Within ωB97M-V//ωB97X-D3(BJ), the reaction CS2(g) → CS(g) + S(g) (remark: not checked against measurements) is found to have a bond dissociation energy at 0 K of 4.59 eV.
the gas-phase dissociation SiH2=NH → SiH2 + NH (parent molecule: silanimine) was studied in PBE0-D3(BJ)//ωB97X-D3(BJ) (remark: not checked against measurements), where its bond dissociation energy at 0 K equals 4.58 eV.
the gas-phase dissociation GeMe2(OMe) → GeMe2 + OCH3 was studied in CCSD(T)//ωB97X-D3(BJ) (remark: not checked against measurements; a structure keeps a stray imaginary mode), where its bond dissociation energy at 0 K equals 2.73 eV.
Within ωB97M-V//ωB97X-D3(BJ), the reaction RhF2(NH2)(g) → RhF(NH2)(g) + F(g) (remark: not checked against measurements; a ground state's spin is unsure) is found to have a bond dissociation energy at 0 K of 3.42 eV.
the gas-phase dissociation SiEt3 → SiEt2 + C2H5 was studied in ωB97M-V//ωB97X-D3(BJ) (remark: not checked against measurements), where its bond dissociation energy at 0 K equals 2.39 eV.
Within ωB97M-V//ωB97X-D3(BJ), the gas-phase dissociation SnCl2(OH) → SnCl2 + OH (remark: not checked against measurements) is found to have a bond dissociation energy at 0 K of 1.84 eV.
Within r2SCAN-D4//ωB97X-D3(BJ), the gas-phase dissociation HfI(NMe2)2 → Hf(NMe2)2 + I (remark: not checked against measurements) is found to have a bond dissociation energy at 0 K of 4.12 eV.
Within B2GP-PLYP-D3(BJ)//ωB97X-D3(BJ), the gas-phase dissociation tBuNHNH2 → NHtBu + NH2 (parent molecule: tert-butylhydrazine) (remark: not checked against measurements) is found to have a bond dissociation energy at 0 K of 2.60 eV.
Within r2SCAN-D4//ωB97X-D3(BJ), the gas-phase dissociation Nb(OEt)3 → Nb(OEt)2 + OEt (remark: not checked against measurements; a structure keeps a stray imaginary mode) is found to have a bond dissociation energy at 0 K of 3.80 eV.
Within r2SCAN-D4//ωB97X-D3(BJ), the removal of OH from gaseous MoO2(OH)2 to leave MoO2(OH) (remark: not checked against measurements) is found to have a bond dissociation energy at 0 K of 4.68 eV.
the reaction MoClBr2(g) → MoClBr(g) + Br(g) was studied in PBE0-D3(BJ)//ωB97X-D3(BJ) (remark: not checked against measurements), where its bond dissociation energy at 0 K equals 3.34 eV.
Within PBE0-D3(BJ)//ωB97X-D3(BJ), the gas-phase dissociation [AlMe2Cl]2 → AlMe2Cl + AlMe2Cl (remark: not checked against measurements) is found to have a bond dissociation energy at 0 K of 1.35 eV.
the reaction NbO(NH2)3(g) → Nb(NH2)3(g) + O(g) was studied in PBE0-D3(BJ)//ωB97X-D3(BJ) (remark: not checked against measurements; a structure keeps a stray imaginary mode), where its bond dissociation energy at 0 K equals 7.72 eV.
Within B2GP-PLYP-D3(BJ)//ωB97X-D3(BJ), the reaction InClBr2(g) → InBr2(g) + Cl(g) (remark: not checked against measurements) is found to have a bond dissociation energy at 0 K of 3.56 eV.
the gas-phase dissociation GeH(NMe2) → Ge(NMe2) + H was studied in ωB97M-V//ωB97X-D3(BJ) (remark: not checked against measurements), where its bond dissociation energy at 0 K equals 2.94 eV.
Within CCSD(T)//ωB97X-D3(BJ), the gas-phase dissociation TiCl(OEt) → TiCl + OEt (remark: not checked against measurements; a structure keeps a stray imaginary mode) is found to have a bond dissociation energy at 0 K of 5.12 eV.
Within CCSD(T)//ωB97X-D3(BJ), the gas-phase dissociation Se(tBu)Cl → SeCl + tBu (remark: not checked against measurements) is found to have a bond dissociation energy at 0 K of 2.61 eV.
Within r2SCAN-D4//ωB97X-D3(BJ), the reaction CClI2(g) → CClI(g) + I(g) (remark: not checked against measurements) is found to have a bond dissociation energy at 0 K of 1.90 eV.
Within ωB97M-V//ωB97X-D3(BJ), the gas-phase dissociation pyrimidine → C4H3N2 (SMILES [c]1cncnc1) + H (remark: not checked against measurements) is found to have a bond dissociation energy at 0 K of 4.93 eV.
Within PBE0-D3(BJ)//ωB97X-D3(BJ), the gas-phase dissociation MoO2(OiPr) → MoO2 + OiPr (remark: not checked against measurements) is found to have a bond dissociation energy at 0 K of 4.43 eV.
Within r2SCAN-D4//ωB97X-D3(BJ), the gas-phase dissociation Sn(allyl)Me3 → SnMe3 + allyl (remark: not checked against measurements) is found to have a bond dissociation energy at 0 K of 2.01 eV.
the removal of PF3 from gaseous Mo(CO)3(PF3) to leave Mo(CO)3 was studied in ωB97M-V//ωB97X-D3(BJ) (remark: not checked against measurements), where its bond dissociation energy at 0 K equals 1.40 eV.
the reaction SiHClI2(g) → SiHClI(g) + I(g) was studied in r2SCAN-D4//ωB97X-D3(BJ) (remark: not checked against measurements), where its bond dissociation energy at 0 K equals 2.93 eV.
P(SH)(g) dissociating to P(g) and SH(g) was studied in PBE0-D3(BJ)//ωB97X-D3(BJ) (remark: not checked against measurements; a ground state's spin is unsure), where its bond dissociation energy at 0 K equals 2.86 eV.
the reaction GaF(OH)2(g) → Ga(OH)2(g) + F(g) was studied in ωB97M-V//ωB97X-D3(BJ) (remark: not checked against measurements), where its bond dissociation energy at 0 K equals 5.30 eV.
the gas-phase dissociation TaCl2Br → TaClBr + Cl was studied in ωB97M-V//ωB97X-D3(BJ) (remark: not checked against measurements; a ground state's spin is unsure), where its bond dissociation energy at 0 K equals 4.80 eV.
Within ωB97M-V//ωB97X-D3(BJ), the gas-phase dissociation Si(iPr)3 → Si(iPr)2 + iPr (remark: not checked against measurements) is found to have a bond dissociation energy at 0 K of 2.23 eV.
the reaction Al(SiH3)Cl(g) → Al(SiH3)(g) + Cl(g) was studied in B2GP-PLYP-D3(BJ)//ωB97X-D3(BJ) (remark: not checked against measurements), where its bond dissociation energy at 0 K equals 3.80 eV.
Within r2SCAN-D4//ωB97X-D3(BJ), the reaction SiH2I2(g) → SiH2I(g) + I(g) (remark: not checked against measurements) is found to have a bond dissociation energy at 0 K of 2.96 eV.
the gas-phase dissociation Si(OH)(OtBu) → Si(OH) + OtBu was studied in B2GP-PLYP-D3(BJ)//ωB97X-D3(BJ) (remark: not checked against measurements), where its bond dissociation energy at 0 K equals 4.89 eV.
the splitting of CaCl(g) into atomic calcium and atomic chlorine was studied in B2GP-PLYP-D3(BJ)//ωB97X-D3(BJ) (remark: not checked against measurements), where its bond dissociation energy at 0 K equals 4.12 eV.
Within ωB97M-V//ωB97X-D3(BJ), the gas-phase dissociation NbOF3 → NbOF2 + F (remark: not checked against measurements) is found to have a bond dissociation energy at 0 K of 6.18 eV.